With r2SCAN+rVV10, we obtain for RuCp2 adsorbed on fluorinated α-Al2O3(0001), with 5.1 terminal F and 5.1 bridging F per nm² (coverage 0.73 per nm², intact) (remark: a bond of the surface opens) a deformation energy of the surface of 3.73 eV, a deformation energy of the adsorbate of 0.57 eV, an interaction energy of the deformed adsorbate and surface of -5.52 eV and a nonlocal dispersion term of the adsorption energy of -0.73 eV.
Calculations on CO2 adsorbed on bare θ-TaN(0001), ending in Ta (1.12 intact molecules per nm²) with r2SCAN+rVV10 (remark: the surface is metastable, as it has a lower form; at best metastable, as a reacted form is lower in r2SCAN+rVV10) yield a deformation energy of the surface of 0.27 eV, a deformation energy of the adsorbate of 4.58 eV, an interaction energy of the deformed adsorbate and surface of -7.21 eV, a nonlocal dispersion term of the adsorption energy of -0.26 eV, a zero-point energy change on adsorption of -0.02 eV and a highest harmonic wavenumber of the adsorbate of 1144 cm-1.
Calculations on MoO2Cl2 on Si(111) terminated by one OH group per surface Si atom (0.87 intact molecules per nm²) with r2SCAN+rVV10 (remark: the gap nearly closes, so it's sensitive to the cell and method; an idealized termination; at best metastable, as a reacted form is lower in r2SCAN+rVV10) yield a deformation energy of the surface of 0.52 eV, a deformation energy of the adsorbate of 0.71 eV, an interaction energy of the deformed adsorbate and surface of -2.20 eV, a nonlocal dispersion term of the adsorption energy of -0.34 eV, a zero-point energy change on adsorption of 0.02 eV and a highest harmonic wavenumber of the adsorbate of 983 cm-1.
With r2SCAN+rVV10, we obtain for the PH3/TaC(100) adsorption system with a bare substrate (0.78 intact molecules per nm²) a deformation energy of the surface of 0.13 eV, a deformation energy of the adsorbate of 0.04 eV, an interaction energy of the deformed adsorbate and surface of -1.21 eV, a nonlocal dispersion term of the adsorption energy of -0.22 eV, a zero-point energy change on adsorption of 0.08 eV and a highest harmonic wavenumber of the adsorbate of 2418 cm-1.
With r2SCAN+rVV10, we obtain for the SiH2Cl2 adsorption complex on clean Re(0001) (0.95 intact molecules per nm²) (remark: partly dissociated, with a bond stretched by over 18%; at best metastable, as a reacted form is lower in r2SCAN+rVV10) a deformation energy of the surface of 0.18 eV, a deformation energy of the adsorbate of 2.26 eV, an interaction energy of the deformed adsorbate and surface of -5.45 eV, a nonlocal dispersion term of the adsorption energy of -0.49 eV, a zero-point energy change on adsorption of -0.05 eV and a highest harmonic wavenumber of the adsorbate of 1703 cm-1.
Calculations on AlMe2(OiPr) adsorbed on aminated monoclinic HfO2(001), with 3.8 bridging NH2 and 3.8 bridging OH per nm² (coverage 0.95 per nm², intact) with r2SCAN+rVV10 (remark: the surface is metastable, as it has a lower form) yield a deformation energy of the surface of 0.67 eV, a deformation energy of the adsorbate of 1.01 eV, an interaction energy of the deformed adsorbate and surface of -4.13 eV and a nonlocal dispersion term of the adsorption energy of -0.63 eV.
Calculations on ZnEt2 adsorbed on bare Cu(110) (coverage 0.93 per nm², intact) with r2SCAN+rVV10 yield a deformation energy of the surface of 0.14 eV, a deformation energy of the adsorbate of 1.07 eV, an interaction energy of the deformed adsorbate and surface of -3.23 eV and a nonlocal dispersion term of the adsorption energy of -0.59 eV.
With r2SCAN+rVV10, we obtain for NH2 adsorbed on AlN(10-10), with one NH2 on each top Al and one H on each top N (1.08 intact molecules per nm²) a deformation energy of the surface of 0.09 eV, a deformation energy of the adsorbate of 0.00 eV, an interaction energy of the deformed adsorbate and surface of -0.47 eV, a nonlocal dispersion term of the adsorption energy of -0.11 eV, a zero-point energy change on adsorption of 0.09 eV and a highest harmonic wavenumber of the adsorbate of 3472 cm-1.